DFT results

Interstitial chromium in B-diniobium pentoxide (C2/c) was studied in DD-RSH-CAM, where its closest chromium–oxygen distance, charge state +5 equals 1.88 Å, its closest chromium–oxygen distance, charge state +3 equals 1.92 Å, its closest chromium–oxygen distance, charge state +2 equals 1.93 Å, its closest chromium–oxygen distance, charge state +1 equals 1.94 Å and its closest chromium–oxygen distance, charge state 0 equals 1.94 Å.